Simulation summary

Compound & Space group & System & Theory & Remark & VBM depth below vacuum [eV] \\
\hline
BeCdSe2 (1 1 0) surface & Pmc2_1 & 13.5 Å thick & r²SCAN-L & - & 5.75 \\
Ba2Zr3O8 (1 1 0) surface & C2/m & 11.5 Å thick & HSEsol & - & 6.04 \\
MgCdHgTe3 (0 1 0) surface & Cm & 9.2 Å thick & DFT (LDA) & - & 5.53 \\
CoAl2TeO8 & Cmmm & (010) surface, 9.5 Å film & HSE12s & - & 9.03 \\
InGa2Al2Sb5 (0 1 0) surface & Cm & 8.8 Å thick & HISS & - & 5.29 \\
Sr2ScNbO6 (0 1 0) surface & P2_1/c & 11.4 Å thick & DFT (r2SCAN) & - & 6.07 \\
Ga2AlBAs4 (11-20) surface & R3m & 5.8 Å thick & DFT-PBEsol & - & 4.73 \\
GaAl4P2As3 (11-20) surface & R3m & 4.0 Å thick & r²SCAN+SOC & - & 5.97 \\
LaFI2 & - & substitutional Y impurity at the La site (YLa) in a sheet, 1 of 9 replaced & DFT (r2SCAN) & - & 6.79 \\
Na2TiTeO6 (11-20) surface & R-3 & 8.1 Å thick & DFT (LDA) & - & 6.91 \\
Hg2Zn2STe3 & Cm & (010) surface, 10.8 Å film & r²SCAN+D4 & - & 5.42 \\
BeHg4Te5 & - & (010) thin film, thickness: approx. 9 Å, indexing: ordered cell, substitution: Se for outermost Te & GAM & - & 5.12 \\
SrCaSb (1 0 0) surface & I4/mmm & 9.7 Å thick & HSE12s & - & 2.61 \\
α-MnO2 (1 1 0) surface & - & 20.6 Å thick & HISS & not the ground state & 9.35 \\
Hf2S3Te & Pm & sheet, 1 layer & HISS+SOC & doubtful: this k-mesh is coarse for a metal & 5.54 \\
SrAuP & P-6m2 & (11-20) surface, 4.3 Å film & DFT (r2SCAN) & - & 3.41 \\